Calculations on Ba3Pd3Cu (space group C2/m) with r2SCAN yield a lattice constant a of 11.77 Å, a lattice constant b of 4.440 Å, a lattice constant c of 15.95 Å, a density of 6.716 g/cm³, a mean distance to the nearest neighbour of 2.877 Å and a β of the conventional cell of 109.3 °.
Calculations on Ca2Al3Ga5 (space group C222) with PBEsol yield a computed band gap of 0.00 eV.
Calculations on ordered Hf0.25Zr0.25Ti1.5Ge (space group Amm2) with PET-OMAD-S (machine-learned potential) yield a transverse speed of sound in a polycrystal of 2.841 km/s and an elastic Debye temperature of 370.0 K.
Calculations on LaPtGe2 (space group P2_1/m) with mBEEF yield a density of states within about 0.4 eV of the Fermi level of 0.387 states/eV per atom.
With PBEsol, we obtain for OsRuFe2P4 (space group Pm) a magnetic moment of 0.02 μB per atom.
Calculations on neutral V_N in Hf4ZrTiN6 (space group P3) (supercell of 36 atoms) with r2SCAN yield a mean outward shift of the defect site's first shell of neighbours of 0.029 Å and a largest shift of a host atom of 0.078 Å.
Calculations on a (100) thin film of Sc4SiPS2 (approx. thickness 10 Å, In instead of the outermost Sc) with HSE06 yield a work function of 3.89 eV.
Calculations on YRu2 (space group P63/mmc) with r2SCAN+SOC (remark: doubtful: it includes the strain energy of another functional's geometry) yield a formation energy of -0.33 eV per atom.